Relaxed structures from a DFT study of an In vacancy near the interface of HfO2 on In-terminated InAs(001)

They can include metastable forms and reference structures, such as a clean host or a free molecule. Learned potentials proposed many of the starting structures, and made any amorphous part.

A periodic cell (As40H2Hf42In47O95, charge -1), relaxed in HSE06:
226
Lattice="12.2171 0 0 0 12.2171 0 -0.5656 0.4822 28.2393" pbc="T T T"
O 1.028 0.69 0.082
In 5.895 3.258 0.253
In 0.091 2.656 0.418
In 8.604 6.882 0.411
In 9.333 11.908 0.457
In 2.778 6.548 0.777
In 2.908 0.015 0.886
As 10.65 7.958 1.632
As 7.384 4.888 1.741
As 1.275 4.65 1.798
As 7.384 10.815 1.799
As 10.434 1.61 1.86
As 4.561 8.041 1.874
As 4.576 1.679 2.007
As 1.284 10.615 2.135
In 11.884 6.223 3.247
In 8.906 3.298 3.297
In 9.021 9.285 3.285
In 2.902 3.239 3.375
In 5.938 6.365 3.405
In 6.01 0.11 3.498
In 12 0.124 3.457
In 2.989 9.254 3.598
As 1.291 7.654 4.848
As 1.341 1.714 4.879
As 7.481 1.745 4.92
As 10.479 4.706 4.866
As 4.394 4.809 4.887
As 7.49 7.857 4.901
As 10.451 10.813 4.92
As 4.489 10.84 5.043
In 2.862 0.183 6.406
In 8.968 6.264 6.378
In 12.04 9.254 6.404
In 8.983 0.172 6.459
In -0.072 3.324 6.481
In 5.898 3.261 6.454
In 5.909 9.218 6.598
As 1.537 5.038 7.679
As 4.197 7.534 7.66
As 4.334 1.743 7.947
As 10.571 1.7 7.893
As 7.423 4.802 7.943
As 10.506 7.748 7.934
As 1.392 10.783 7.894
As 7.486 10.836 7.993
In 2.75 3.386 9.344
In 2.985 9.173 9.336
In 5.866 0.16 9.409
In 9.02 3.256 9.354
In -0.097 6.219 9.392
In 5.796 6.375 9.379
In -0.158 12.308 9.385
In 9.015 9.256 9.501
As 7.459 1.727 10.801
As 1.305 1.712 10.857
As 10.457 4.814 10.934
As 4.407 10.774 10.926
As 4.31 4.838 10.972
As 1.352 7.831 10.989
As 7.401 7.763 11.007
As 10.662 10.711 10.975
In 8.966 12.283 12.161
In 5.976 3.315 12.288
In 2.829 12.355 12.315
In 11.939 3.196 12.356
In 2.799 6.341 12.592
In 8.936 6.277 12.565
In 5.952 9.335 12.564
In 0.01 9.333 12.717
As 4.485 1.673 13.641
As 10.239 1.694 13.725
As 7.697 10.835 13.893
As 1.238 4.614 13.995
As 7.341 4.69 14.105
As 10.576 7.672 14.146
As 4.296 7.951 14.163
As 1.522 11.06 14.199
In 5.979 12.371 15.11
In 3.069 3.169 15.198
In 11.837 0.423 15.284
In 8.535 2.74 15.476
In 11.52 5.556 15.496
In 5.585 6.083 15.468
In 9.378 9.51 15.603
In 3.233 9.726 15.925
O 11.063 10.809 16.027
O 10.09 4.142 16.11
O 3.919 4.891 16.052
O 5.144 10.831 16.221
O 6.667 1.696 16.436
O 2.688 1.738 16.588
O -0.168 1.972 16.794
H 8.267 9.316 16.905
O 9.391 1.734 17.189
O 1.569 9.287 17.3
O 5.616 6.333 17.628
O 10.925 8.352 17.602
O 11.78 5.38 17.683
O 8.434 6.543 17.653
Hf -0.286 10.114 17.723
Hf 10.702 3.235 17.815
O 4.118 9.073 17.802
Hf 1.443 1.703 18.021
Hf 3.861 5.297 18.055
Hf 5.669 10.377 18.173
Hf 5.837 1.824 18.269
O 4.692 3.37 18.313
O 0.784 11.955 18.31
O 2.272 3.932 18.546
Hf 10.237 6.729 18.497
O 7.526 11.407 18.521
O 4.902 12.3 18.496
O 10.11 10.911 18.607
O 2.289 6.552 18.685
Hf 9.07 0.51 18.794
Hf 7.075 6.818 18.977
O 6.908 8.896 18.969
O 9.739 4.592 19.14
Hf 2.567 8.695 19.071
O 0.099 3.102 19.201
O 7.547 2.037 19.266
Hf 0.763 5.17 19.431
O 10.023 2.127 19.642
O 2.6 1.32 19.671
O 0.456 9.623 19.668
Hf 8.63 9.973 19.714
O 2.891 10.603 19.763
O 9.01 7.793 19.858
O 4.341 5.14 20.032
O 11.745 6.858 19.977
O 7.231 5.089 20.068
Hf 3.474 3.236 20.221
O 4.315 7.939 20.189
O 5.33 10.469 20.237
Hf 8.46 3.515 20.315
O 5.043 1.903 20.424
Hf 1.204 11.503 20.395
Hf 4.224 12.14 20.457
O 11.723 12.535 20.602
O 8.996 11.856 20.733
O 2.126 4.907 20.982
Hf 11.518 2.392 21.109
O 1.817 7.868 21.1
O 10.204 9.545 21.236
Hf -0.078 8.427 21.258
O -0.305 4.548 21.406
Hf 3.438 6.523 21.402
O 6.86 7.321 21.462
Hf 5.596 8.919 21.499
O 7.653 9.777 21.69
O 2.623 12.191 21.817
O 1.194 2.529 21.852
O 5.786 12.354 21.907
O 6.951 3.303 22.018
O 9.708 3.26 21.981
O 8.858 5.87 22.046
Hf 8.857 7.968 22.008
Hf 10.553 11.522 22.088
O 0.377 10.447 22.17
O 3.709 2.909 22.267
Hf 6.878 5.32 22.313
O 4.97 5.618 22.486
Hf 5.494 1.97 22.593
O 10.842 7.462 22.649
O 11.131 1.188 22.708
Hf 10.536 5.104 22.822
O 4.216 8.06 22.784
Hf 1.391 4.482 22.882
Hf 2.304 1.465 23.23
O 5.566 10.109 23.238
Hf 7.128 11.416 23.173
O 2.708 5.9 23.296
O 9.014 12.249 23.425
O 0.056 5.627 23.853
Hf 9.817 1.944 24.014
O 8.585 8.088 23.968
O 4.076 1.062 24.084
O 6.681 1.066 24.088
O 10.83 10.632 24.06
O 11.042 3.524 24.156
O 0.982 0.424 24.344
O 1.85 3.177 24.319
O 6.799 5.378 24.32
Hf 4.522 6.164 24.403
Hf 0.707 10.591 24.381
Hf 4.242 9.261 24.567
O 9.796 5.771 24.665
O 0.364 8.589 24.716
O 2.729 10.597 24.707
Hf 10.571 7.832 24.801
O 8.339 3.031 24.875
O 7.731 10.55 24.978
O 5.735 7.836 25.073
O 3.164 7.657 25.26
O 4.099 4.57 25.401
O 10.64 0.939 25.536
Hf 7.461 8.59 25.726
Hf 9.594 11.204 25.664
Hf 11.514 4.805 25.758
Hf 8.223 4.882 25.887
Hf 6.99 1.824 25.956
O 9.676 9.137 26.041
Hf 3.889 12.265 26
Hf 1.326 7.354 26.11
O 5.009 10.435 26.073
O 1.327 5.325 26.225
Hf 0.364 0.992 26.301
Hf 2.533 3.684 26.277
O 11.504 6.825 26.252
O 0.247 11.112 26.343
O 2.418 1.471 26.402
O 0.204 3.105 26.632
O 8.05 6.769 26.617
O 8.225 0.505 26.66
O 5.274 1.241 26.686
O 9.925 4.399 26.918
O 6.866 3.635 26.969
H 2.888 6.698 27.421
O 6.923 8.918 27.669
O 10.107 11.181 27.676
O 1 8.435 27.758
O 3.499 11.518 27.875
O 3.394 4.015 27.974
In -0.391 10.015 28.202
In 5.197 10.135 28.226

A periodic cell (As40H2Hf42In47O95, charge -1, net moment 2 μB), relaxed in HSE06:
226
Lattice="12.2171 0 0 0 12.2171 0 -0.5656 0.4822 28.2393" pbc="T T T"
O 1.037 0.693 0.08
In 5.896 3.266 0.25
In 0.108 2.658 0.423
In 8.605 6.886 0.409
In 9.335 11.914 0.452
In 2.779 6.555 0.774
In 2.913 0.016 0.89
As 10.654 7.958 1.629
As 7.382 4.895 1.741
As 1.281 4.657 1.802
As 7.386 10.82 1.793
As 10.438 1.616 1.853
As 4.561 8.044 1.877
As 4.576 1.688 2.006
As 1.286 10.615 2.135
In 8.907 3.3 3.29
In 11.886 6.228 3.251
In 9.024 9.29 3.278
In 2.907 3.248 3.382
In 5.936 6.368 3.409
In 6.011 0.114 3.491
In 12 0.127 3.45
In 2.984 9.25 3.605
As 1.343 1.714 4.873
As 7.486 1.745 4.914
As 10.476 4.708 4.861
As 4.396 4.816 4.903
As 1.289 7.651 4.867
As 7.495 7.862 4.896
As 10.448 10.821 4.913
As 4.49 10.844 5.036
In 2.865 0.185 6.402
In 5.908 3.259 6.442
In 8.97 6.268 6.375
In 12.035 9.266 6.393
In 8.985 0.177 6.452
In -0.076 3.321 6.47
In 5.918 9.228 6.59
As 1.533 5.034 7.666
As 4.209 7.543 7.654
As 4.342 1.744 7.939
As 10.573 1.701 7.891
As 7.429 4.801 7.938
As 10.506 7.757 7.926
As 1.392 10.787 7.888
As 7.49 10.842 7.99
In 2.762 3.39 9.331
In 2.985 9.179 9.326
In 5.87 0.164 9.405
In 9.025 3.259 9.351
In -0.094 6.233 9.38
In 5.805 6.374 9.372
In -0.153 12.313 9.381
In 9.018 9.262 9.498
As 1.311 1.72 10.848
As 7.463 1.731 10.798
As 10.466 4.82 10.925
As 4.411 10.777 10.919
As 4.314 4.843 10.964
As 1.357 7.835 10.982
As 7.404 7.767 11.002
As 10.666 10.716 10.971
In 8.97 12.288 12.158
In 11.946 3.202 12.35
In 5.979 3.32 12.283
In 2.832 12.36 12.308
In 2.803 6.346 12.586
In 8.942 6.28 12.558
In 5.955 9.339 12.559
In 0.014 9.337 12.712
As 4.488 1.677 13.636
As 10.244 1.7 13.72
As 7.701 10.839 13.889
As 1.243 4.618 13.99
As 7.345 4.695 14.099
As 10.581 7.677 14.142
As 4.299 7.955 14.158
As 1.526 11.065 14.193
In 5.983 12.376 15.106
In 3.073 3.173 15.194
In 11.841 0.428 15.279
In 8.539 2.745 15.471
In 11.524 5.561 15.492
In 5.589 6.088 15.463
In 9.383 9.514 15.6
In 3.236 9.732 15.921
O 3.923 4.896 16.048
O 11.067 10.815 16.023
O 10.094 4.147 16.105
O 5.146 10.837 16.216
O 6.67 1.701 16.432
O 2.692 1.743 16.584
O -0.165 1.977 16.79
H 8.27 9.32 16.902
O 9.394 1.74 17.184
O 1.572 9.293 17.296
O 5.619 6.339 17.623
O 8.437 6.549 17.648
O 10.928 8.358 17.597
O 11.783 5.385 17.678
Hf -0.283 10.12 17.719
Hf 10.706 3.24 17.811
O 4.12 9.078 17.798
Hf 1.447 1.708 18.018
Hf 3.864 5.303 18.05
Hf 5.672 10.383 18.169
Hf 5.84 1.83 18.264
O 4.695 3.376 18.309
O 0.787 11.961 18.307
O 2.275 3.938 18.541
Hf 10.24 6.734 18.493
O 7.529 11.413 18.516
O 4.905 12.305 18.492
O 10.113 10.916 18.602
O 2.292 6.558 18.681
Hf 9.072 0.515 18.789
Hf 7.078 6.824 18.973
O 6.911 8.902 18.965
O 9.742 4.597 19.135
Hf 2.569 8.701 19.066
O 0.102 3.107 19.197
O 7.55 2.042 19.262
Hf 0.766 5.175 19.427
O 10.026 2.133 19.638
O 2.604 1.328 19.667
O 0.458 9.628 19.664
Hf 8.633 9.979 19.71
O 2.893 10.609 19.758
O 9.013 7.798 19.853
O 4.344 5.147 20.027
O 11.747 6.864 19.972
O 7.234 5.095 20.064
Hf 3.478 3.242 20.217
O 4.317 7.946 20.185
O 5.332 10.474 20.233
Hf 8.463 3.52 20.31
O 5.047 1.908 20.42
Hf 1.205 11.508 20.393
Hf 4.226 12.146 20.453
O 11.726 12.54 20.599
O 8.999 11.861 20.728
O 2.129 4.912 20.978
Hf 11.52 2.398 21.105
O 1.819 7.873 21.096
O 10.206 9.55 21.232
Hf -0.076 8.431 21.254
O -0.302 4.553 21.402
Hf 3.44 6.529 21.398
O 6.862 7.327 21.457
Hf 5.598 8.925 21.495
O 7.655 9.782 21.686
O 2.625 12.197 21.813
O 1.195 2.534 21.85
O 5.788 12.359 21.904
O 6.954 3.308 22.014
O 9.71 3.266 21.977
O 8.86 5.876 22.042
Hf 8.858 7.973 22.004
Hf 10.555 11.527 22.084
O 0.379 10.452 22.166
O 3.712 2.913 22.263
Hf 6.88 5.326 22.308
O 4.972 5.622 22.481
Hf 5.496 1.975 22.589
O 10.844 7.467 22.645
O 11.131 1.194 22.704
Hf 10.538 5.109 22.818
O 4.219 8.064 22.78
Hf 1.393 4.488 22.878
Hf 2.306 1.471 23.227
O 5.568 10.115 23.235
Hf 7.129 11.421 23.17
O 2.71 5.905 23.291
O 9.015 12.253 23.422
O 0.057 5.631 23.851
Hf 9.818 1.948 24.012
O 8.587 8.094 23.964
O 4.078 1.066 24.08
O 6.683 1.071 24.084
O 10.832 10.637 24.057
O 11.042 3.529 24.154
O 0.982 0.429 24.341
O 1.851 3.183 24.315
O 6.799 5.385 24.314
Hf 4.525 6.169 24.398
Hf 0.709 10.596 24.378
Hf 4.244 9.266 24.564
O 9.797 5.777 24.661
O 0.366 8.594 24.712
O 2.731 10.602 24.704
Hf 10.573 7.837 24.797
O 8.339 3.036 24.871
O 7.732 10.556 24.976
O 5.737 7.842 25.07
O 3.166 7.662 25.256
O 4.101 4.576 25.397
O 10.643 0.943 25.533
Hf 7.462 8.595 25.723
Hf 9.596 11.209 25.66
Hf 11.514 4.809 25.756
Hf 8.223 4.888 25.882
Hf 6.992 1.829 25.953
O 9.678 9.142 26.038
Hf 3.89 12.27 25.997
Hf 1.328 7.358 26.106
O 5.01 10.439 26.071
O 1.328 5.329 26.223
O 11.505 6.83 26.248
Hf 0.367 0.998 26.298
Hf 2.535 3.69 26.272
O 0.25 11.117 26.34
O 2.42 1.476 26.395
O 0.205 3.109 26.632
O 8.05 6.774 26.614
O 8.228 0.511 26.656
O 5.276 1.245 26.683
O 9.923 4.406 26.911
O 6.867 3.641 26.965
H 2.89 6.706 27.418
O 6.924 8.922 27.666
O 10.11 11.186 27.673
O 1.003 8.44 27.754
O 3.501 11.523 27.874
O 3.396 4.021 27.97
In -0.388 10.019 28.2
In 5.197 10.138 28.224

A periodic cell (As40H2Hf42In47O95, charge -2, net moment 1 μB), relaxed in HSE06:
226
Lattice="12.2171 0 0 0 12.2171 0 -0.5656 0.4822 28.2393" pbc="T T T"
In 5.76 9.634 0.002
O 1.087 0.683 0.083
In 5.91 3.242 0.274
In 8.602 6.866 0.416
In 0.209 2.641 0.481
In 9.354 11.917 0.465
In 2.795 6.56 0.778
In 2.936 12.199 0.932
As 10.658 7.94 1.627
As 7.399 4.874 1.741
As 1.355 4.64 1.841
As 7.408 10.805 1.791
As 10.483 1.611 1.852
As 4.606 8.002 1.888
As 4.598 1.661 2.006
As 1.296 10.594 2.154
In 11.917 6.213 3.243
In 8.932 3.285 3.288
In 9.025 9.263 3.29
In 6.044 0.106 3.492
In 12.025 0.125 3.478
In 3.074 3.304 3.45
In 5.878 6.214 3.468
In 3.018 9.22 3.597
As 1.387 1.741 4.848
As 7.487 1.762 4.917
As 10.49 4.714 4.862
As 1.3 7.655 4.859
As 7.467 7.822 4.867
As 10.455 10.811 4.919
As 4.496 10.845 5.032
As 4.181 5.026 5.07
In 5.82 3.361 6.3
In 2.867 0.199 6.398
In 8.985 0.189 6.442
In 8.963 6.277 6.37
In 12.047 9.26 6.404
In -0.04 3.331 6.457
In 5.915 9.208 6.573
As 1.534 5.054 7.7
As 4.188 7.563 7.685
As 10.582 1.717 7.876
As 4.364 1.777 7.899
As 7.402 4.789 7.897
As 10.506 7.754 7.933
As 1.4 10.796 7.894
As 7.485 10.843 7.973
In 9.008 3.272 9.316
In 2.768 3.383 9.318
In 3.001 9.204 9.346
In 5.867 0.186 9.37
In -0.105 6.221 9.396
In 5.811 6.375 9.352
In -0.156 12.324 9.368
In 9.013 9.27 9.483
As 1.31 1.724 10.849
As 7.463 1.738 10.784
As 10.439 4.819 10.929
As 4.419 10.812 10.925
As 4.318 4.845 10.959
As 1.353 7.847 10.987
As 7.402 7.771 10.998
As 10.665 10.723 10.964
In 8.97 12.298 12.142
In 11.938 3.208 12.337
In 5.982 3.326 12.273
In 2.831 12.375 12.312
In 5.953 9.348 12.545
In 8.934 6.288 12.557
In 2.804 6.35 12.571
In 0.012 9.343 12.706
As 4.489 1.69 13.639
As 10.243 1.702 13.718
As 7.697 10.851 13.879
As 1.236 4.625 13.983
As 7.34 4.698 14.101
As 10.575 7.684 14.142
As 4.299 7.961 14.152
As 1.526 11.07 14.195
In 5.98 12.381 15.102
In 3.065 3.18 15.188
In 11.842 0.43 15.273
In 8.538 2.747 15.466
In 11.52 5.566 15.487
In 5.583 6.092 15.458
In 9.371 9.53 15.582
In 3.234 9.733 15.914
O 3.916 4.901 16.048
O 11.061 10.819 16.023
O 10.093 4.15 16.106
O 5.148 10.84 16.216
O 6.668 1.7 16.436
O 2.686 1.75 16.582
O -0.169 1.978 16.791
H 8.276 9.324 16.898
O 9.39 1.742 17.184
O 1.568 9.293 17.294
O 5.616 6.34 17.623
O 8.436 6.549 17.647
O 10.931 8.357 17.602
O 11.782 5.386 17.678
Hf -0.286 10.121 17.715
Hf 10.703 3.241 17.809
O 4.117 9.082 17.795
Hf 1.443 1.71 18.017
Hf 3.861 5.303 18.048
Hf 5.669 10.384 18.166
Hf 5.838 1.83 18.265
O 4.693 3.376 18.306
O 0.786 11.961 18.307
O 2.272 3.939 18.54
Hf 10.24 6.735 18.492
O 7.527 11.414 18.517
O 4.901 12.306 18.491
O 10.111 10.917 18.601
O 2.29 6.559 18.681
Hf 9.071 0.516 18.789
Hf 7.077 6.824 18.971
O 6.909 8.903 18.962
O 9.742 4.598 19.135
Hf 2.565 8.703 19.064
O 0.1 3.108 19.196
O 7.548 2.041 19.263
Hf 0.762 5.175 19.428
O 10.024 2.133 19.637
O 2.604 1.33 19.665
O 0.456 9.629 19.662
Hf 8.631 9.979 19.71
O 2.89 10.61 19.757
O 9.012 7.8 19.85
O 4.341 5.146 20.024
O 11.746 6.864 19.972
O 7.232 5.093 20.056
Hf 3.475 3.242 20.218
O 4.315 7.947 20.181
O 5.328 10.474 20.231
Hf 8.462 3.52 20.311
O 5.044 1.908 20.419
Hf 1.202 11.507 20.395
Hf 4.223 12.147 20.454
O 11.725 12.541 20.598
O 9 11.861 20.726
O 2.127 4.911 20.975
Hf 11.519 2.399 21.106
O 1.817 7.877 21.093
O 10.204 9.55 21.231
Hf -0.078 8.434 21.255
O -0.303 4.554 21.401
Hf 3.437 6.53 21.392
O 6.86 7.326 21.45
Hf 5.597 8.925 21.493
O 7.654 9.781 21.682
O 1.195 2.532 21.849
O 2.622 12.198 21.811
O 5.789 12.358 21.9
O 6.951 3.308 22.009
O 9.711 3.268 21.974
O 8.858 5.874 22.036
Hf 8.857 7.972 22.004
Hf 10.555 11.528 22.087
O 0.376 10.45 22.163
O 3.711 2.914 22.261
Hf 6.876 5.325 22.303
O 4.968 5.621 22.471
Hf 5.493 1.971 22.591
O 10.843 7.466 22.642
O 11.128 1.195 22.701
Hf 10.535 5.107 22.821
O 4.219 8.063 22.775
Hf 1.39 4.489 22.878
Hf 2.304 1.47 23.235
O 5.566 10.113 23.233
Hf 7.128 11.421 23.177
O 2.706 5.909 23.284
O 9.014 12.254 23.416
O 0.054 5.628 23.851
Hf 9.823 1.942 24.022
O 8.584 8.094 23.959
O 4.082 1.063 24.069
O 6.683 1.065 24.083
O 10.832 10.641 24.057
O 11.042 3.526 24.155
O 0.975 0.425 24.336
O 1.847 3.184 24.311
O 6.788 5.386 24.304
Hf 4.525 6.169 24.391
Hf 0.705 10.593 24.39
Hf 4.244 9.263 24.565
O 9.794 5.777 24.652
O 0.362 8.589 24.712
O 2.732 10.603 24.701
Hf 10.57 7.829 24.799
O 8.335 3.031 24.857
O 7.734 10.556 24.977
O 5.736 7.837 25.065
O 3.162 7.66 25.249
O 4.096 4.573 25.378
O 10.65 0.938 25.536
Hf 7.46 8.593 25.73
Hf 9.6 11.206 25.672
Hf 11.506 4.799 25.766
Hf 8.213 4.883 25.88
Hf 6.997 1.823 25.954
O 9.675 9.137 26.034
Hf 3.892 12.258 26.003
Hf 1.327 7.35 26.11
O 5.012 10.424 26.072
O 1.325 5.321 26.224
O 11.502 6.822 26.249
Hf 0.379 0.996 26.307
Hf 2.541 3.687 26.27
O 0.254 11.114 26.343
O 2.426 1.476 26.362
O 0.202 3.102 26.644
O 8.048 6.771 26.606
O 8.24 0.509 26.658
O 5.284 1.227 26.675
O 9.902 4.411 26.892
O 6.864 3.632 26.953
H 2.885 6.704 27.41
O 1.005 8.436 27.75
O 6.926 8.91 27.666
O 10.119 11.181 27.674
O 3.501 11.514 27.868
O 3.418 4.008 27.954
In -0.387 10.008 28.224

A periodic cell (As40H2Hf42In47O95, charge -3), relaxed in HSE06:
226
Lattice="12.2171 0 0 0 12.2171 0 -0.5656 0.4822 28.2393" pbc="T T T"
In 0.159 9.524 0.024
In 5.733 9.613 0.036
O 1.106 0.703 0.084
In 5.911 3.249 0.306
In 8.607 6.869 0.429
In 0.248 2.657 0.513
In 9.344 11.928 0.479
In 2.798 6.547 0.798
In 2.934 12.191 0.971
As 10.658 7.942 1.635
As 10.486 1.629 1.843
As 7.404 4.882 1.754
As 7.393 10.809 1.792
As 1.338 4.665 1.888
As 4.558 8.022 1.939
As 4.595 1.667 2.022
As 1.296 10.602 2.16
In 8.947 3.291 3.303
In 9.024 9.275 3.289
In 11.997 6.354 3.353
In 6.022 0.088 3.511
In 12.019 0.129 3.47
In 3.071 3.316 3.472
In 5.865 6.221 3.476
In 2.844 9.116 3.681
As 10.513 4.734 4.85
As 1.392 1.729 4.857
As 7.507 1.731 4.913
As 7.477 7.814 4.87
As 10.464 10.805 4.916
As 4.446 10.798 4.994
As 4.22 4.995 5.107
As 1.452 7.416 5.107
In 5.853 3.32 6.291
In -0.107 9.183 6.27
In 2.879 0.172 6.402
In 9 0.164 6.44
In -0.037 3.334 6.447
In 8.978 6.263 6.378
In 5.896 9.203 6.545
As 1.557 5.015 7.729
As 4.195 7.544 7.689
As 10.591 1.706 7.875
As 4.375 1.754 7.904
As 7.412 4.77 7.901
As 10.531 7.767 7.905
As 1.377 10.765 7.861
As 7.483 10.82 7.965
In 2.763 3.336 9.332
In 9.018 3.257 9.313
In 5.817 6.356 9.347
In 2.987 9.2 9.318
In -0.149 12.296 9.347
In 5.873 0.163 9.363
In -0.106 6.217 9.371
In 9.021 9.245 9.461
As 7.468 1.722 10.784
As 1.307 1.682 10.862
As 10.45 4.809 10.927
As 4.419 10.788 10.919
As 4.323 4.822 10.96
As 1.356 7.834 10.981
As 7.411 7.753 10.995
As 10.663 10.706 10.957
In 8.976 12.284 12.136
In 11.945 3.193 12.33
In 5.987 3.31 12.271
In 2.838 12.345 12.314
In 5.955 9.328 12.533
In 2.811 6.335 12.558
In 8.941 6.273 12.552
In 0.012 9.328 12.693
As 4.489 1.676 13.639
As 10.245 1.691 13.718
As 7.693 10.842 13.874
As 1.237 4.616 13.982
As 7.341 4.687 14.105
As 10.575 7.677 14.144
As 4.3 7.949 14.153
As 1.526 11.051 14.2
In 5.98 12.372 15.102
In 3.063 3.17 15.184
In 11.847 0.421 15.27
In 8.541 2.739 15.462
In 11.52 5.56 15.485
In 5.581 6.08 15.457
In 9.364 9.53 15.57
In 3.232 9.722 15.912
O 11.056 10.817 16.027
O 10.093 4.144 16.108
O 3.913 4.89 16.052
O 5.149 10.832 16.221
O 6.662 1.688 16.444
O 2.68 1.747 16.587
O -0.175 1.972 16.797
H 8.29 9.321 16.906
O 9.383 1.741 17.189
O 1.56 9.287 17.301
O 5.61 6.337 17.626
O 10.929 8.354 17.611
O 11.777 5.384 17.683
O 8.43 6.548 17.651
Hf -0.293 10.118 17.719
Hf 10.698 3.237 17.811
O 4.108 9.081 17.8
Hf 1.437 1.706 18.021
Hf 3.855 5.299 18.049
Hf 5.661 10.383 18.17
Hf 5.831 1.824 18.268
O 4.689 3.373 18.31
O 0.78 11.958 18.314
O 2.266 3.937 18.542
Hf 10.235 6.734 18.496
O 7.518 11.414 18.522
O 4.891 12.302 18.496
O 10.104 10.916 18.605
O 2.285 6.558 18.684
Hf 9.064 0.514 18.793
Hf 7.07 6.824 18.974
O 6.903 8.903 18.962
O 9.735 4.595 19.136
Hf 2.555 8.702 19.068
O 0.094 3.106 19.2
O 7.541 2.039 19.268
Hf 0.755 5.173 19.431
O 10.017 2.131 19.641
O 2.599 1.332 19.669
O 0.447 9.627 19.668
Hf 8.624 9.978 19.714
O 2.881 10.608 19.764
O 9.005 7.799 19.853
O 4.336 5.145 20.025
O 11.739 6.862 19.978
O 7.226 5.093 20.057
Hf 3.469 3.24 20.221
O 4.308 7.948 20.184
O 5.319 10.472 20.236
Hf 8.454 3.519 20.313
O 5.038 1.904 20.423
Hf 1.193 11.503 20.405
Hf 4.215 12.146 20.461
O 11.72 12.542 20.604
O 8.995 11.86 20.727
O 2.121 4.909 20.976
Hf 11.511 2.4 21.111
O 1.809 7.877 21.095
O 10.195 9.55 21.235
Hf -0.087 8.436 21.263
O -0.31 4.554 21.402
Hf 3.43 6.529 21.393
O 6.852 7.326 21.452
Hf 5.589 8.926 21.501
O 7.645 9.782 21.685
O 2.613 12.199 21.816
O 1.186 2.529 21.856
O 5.781 12.356 21.905
O 6.942 3.309 22.011
O 9.702 3.274 21.973
O 8.85 5.876 22.038
Hf 8.848 7.974 22.011
Hf 10.546 11.529 22.094
O 0.365 10.448 22.166
O 3.704 2.917 22.262
Hf 6.868 5.324 22.308
O 4.96 5.623 22.471
Hf 5.483 1.968 22.597
O 10.835 7.468 22.647
O 11.112 1.198 22.703
Hf 10.526 5.108 22.826
O 4.211 8.062 22.778
Hf 1.383 4.49 22.878
Hf 2.296 1.47 23.248
O 5.556 10.113 23.239
Hf 7.118 11.423 23.191
O 2.696 5.913 23.28
O 9.003 12.257 23.414
O 0.046 5.626 23.852
Hf 9.813 1.942 24.033
O 8.573 8.1 23.962
O 4.079 1.063 24.065
O 6.676 1.067 24.087
O 10.821 10.645 24.063
O 11.031 3.527 24.157
O 0.958 0.428 24.334
O 1.841 3.19 24.31
O 6.777 5.389 24.304
Hf 4.513 6.175 24.391
Hf 0.691 10.598 24.41
Hf 4.232 9.265 24.576
O 9.785 5.782 24.651
O 0.349 8.591 24.72
O 2.722 10.607 24.707
Hf 10.558 7.832 24.808
O 8.323 3.036 24.855
O 7.722 10.561 24.988
O 5.726 7.838 25.068
O 3.149 7.662 25.251
O 4.084 4.577 25.369
O 10.643 0.942 25.541
Hf 7.446 8.596 25.746
Hf 9.592 11.211 25.688
Hf 11.499 4.8 25.771
Hf 8.201 4.887 25.887
Hf 6.988 1.829 25.962
O 9.661 9.139 26.04
Hf 3.883 12.251 26.02
Hf 1.316 7.356 26.129
O 4.998 10.413 26.085
O 1.317 5.326 26.229
Hf 0.375 1.003 26.321
O 2.42 1.48 26.34
Hf 2.533 3.691 26.275
O 11.492 6.823 26.254
O 0.242 11.12 26.349
O 0.197 3.11 26.647
O 8.042 6.775 26.607
O 8.234 0.517 26.659
O 5.278 1.223 26.674
O 9.889 4.417 26.886
O 6.857 3.636 26.956
H 2.872 6.711 27.417
O 6.911 8.903 27.675
O 10.108 11.192 27.678
O 0.995 8.441 27.759
O 3.428 4.007 27.945
O 3.49 11.522 27.875
